{"formula": "Hf3O", "sg": "R32", "xc": "r2SCAN", "Hf 5d contribution to N(E_F) in states per eV per Hf atom": 0.36, "O 2p contribution to N(E_F) in states per eV per O atom": 0.022}
{"formula": "ScNi2Si", "sg": "P63/mmc", "xc": "r2SCAN", "Sc 3d contribution to N(E_F) in states per eV per Sc atom": 0.60, "Ni 3d contribution to N(E_F) in states per eV per Ni atom": 0.30, "Si 3p contribution to N(E_F) in states per eV per Si atom": 0.38}
{"formula": "Nb3S5", "sg": "P1", "xc": "r2SCAN", "Nb 4d contribution to N(E_F) in states per eV per Nb atom": 0.17, "S 3p contribution to N(E_F) in states per eV per S atom": 0.028}
{"formula": "Pd2BiSb", "sg": "P-6m2", "xc": "r2SCAN", "Pd 4d contribution to N(E_F) in states per eV per Pd atom": 0.25, "Bi 6s contribution to N(E_F) in states per eV per Bi atom": 0.066, "Bi 6p contribution to N(E_F) in states per eV per Bi atom": 0.45, "Sb 5s contribution to N(E_F) in states per eV per Sb atom": 0.098, "Sb 5p contribution to N(E_F) in states per eV per Sb atom": 0.52}
{"formula": "CsAg2RuBr8", "sg": "P-1", "xc": "r2SCAN+rVV10", "Ag 4d contribution to N(E_F) in states per eV per Ag atom": 0.16, "Ru 4d contribution to N(E_F) in states per eV per Ru atom": 1.13, "Br 4p contribution to N(E_F) in states per eV per Br atom": 0.33}
{"formula": "Zr6RhPd", "sg": "R-3", "xc": "r2SCAN", "Zr 4d contribution to N(E_F) in states per eV per Zr atom": 1.02, "Rh 4d contribution to N(E_F) in states per eV per Rh atom": 0.44, "Pd 4d contribution to N(E_F) in states per eV per Pd atom": 0.21}
{"formula": "Ba8PtAg2Au", "sg": "P2/m", "xc": "r2SCAN", "Ba 5d contribution to N(E_F) in states per eV per Ba atom": 0.81, "Pt 5d contribution to N(E_F) in states per eV per Pt atom": 0.055, "Ag 4d contribution to N(E_F) in states per eV per Ag atom": 0.018, "Au 5d contribution to N(E_F) in states per eV per Au atom": 0.021}
{"formula": "LaIrGa5", "sg": "P4/mmm", "xc": "r2SCAN", "La 5d contribution to N(E_F) in states per eV per La atom": 0.30, "La 4f contribution to N(E_F) in states per eV per La atom": 0.13, "Ir 5d contribution to N(E_F) in states per eV per Ir atom": 0.29, "Ga 4s contribution to N(E_F) in states per eV per Ga atom": 0.049, "Ga 4p contribution to N(E_F) in states per eV per Ga atom": 0.21}